Simulation summary

With r2SCAN+rVV10, we obtain for As2Ba3GaNaTe2 (P2_1/c) a crystal density of 4.94 g/cm^3, a decomposition energy ΔEd (compound minus competing phases) of 45 meV/atom and an energy of cohesion of 3.82 eV per atom.
With DFT-r2SCAN, we obtain for Nd2O12Te3 (C2/c) a crystal density of 6.29 g/cm^3 and a decomposition energy ΔEd (compound minus competing phases) of 45 meV/atom.
Calculations on Mo7Tc2Sn (Cmcm) (no spin) with r2SCAN+rVV10 yield a crystal density of 10.15 g/cm^3, an energy of cohesion of 5.86 eV per atom and a D(EF) of 0.608 per eV per atom.
With DFT-r2SCAN, we obtain for Br4Li2Sr (C2/m) a crystal density of 3.22 g/cm^3, a decomposition energy ΔEd (compound minus competing phases) of 30 meV/atom and an energy of cohesion of 3.47 eV per atom.
Calculations on ordered Ga0.8Al0.2N (P-4m2) with r2SCAN+rVV10 yield a crystal density of 5.62 g/cm^3, a decomposition energy ΔEd (compound minus competing phases) of 12 meV/atom and an energy of cohesion of 4.88 eV per atom.
With r2SCAN+rVV10, we obtain for Ga2Se3TeZn (P1) a crystal density of 5.33 g/cm^3, a decomposition energy ΔEd (compound minus competing phases) of 13 meV/atom and an energy of cohesion of 3.29 eV per atom.
Calculations on PrMg35B72 (P6/mmm) with DFT-r2SCAN yield a crystal density of 2.81 g/cm^3, a decomposition energy ΔEd (compound minus competing phases) of 28 meV/atom and a D(EF) of 0.23 per eV per atom.
With DFT-r2SCAN, we obtain for As3LuZr2 (P-3m1) a crystal density of 7.65 g/cm^3, a decomposition energy ΔEd (compound minus competing phases) of 28 meV/atom, an energy of cohesion of 5.48 eV per atom and a D(EF) of 0.30 per eV per atom.
Calculations on Ba6O26Sr21 (I4mm) with DFT-r2SCAN yield a crystal density of 5.18 g/cm^3, a decomposition energy ΔEd (compound minus competing phases) of 45 meV/atom and an energy of cohesion of 5.17 eV per atom.
Calculations on Cs2HgSiTe4 (P-1) with r2SCAN+rVV10 yield a crystal density of 5.14 g/cm^3, a decomposition energy ΔEd (compound minus competing phases) of 12 meV/atom and an energy of cohesion of 2.82 eV per atom.
Calculations on GaAlS2 (C2/c) with r2SCAN+rVV10 yield a crystal density of 2.86 g/cm^3, a decomposition energy ΔEd (compound minus competing phases) of 167 meV/atom and an energy of cohesion of 4.05 eV per atom.
Calculations on Bi2Mg8Te5 (P3m1) with r2SCAN+rVV10 yield a crystal density of 4.21 g/cm^3, a decomposition energy ΔEd (compound minus competing phases) of 43 meV/atom and an energy of cohesion of 2.88 eV per atom.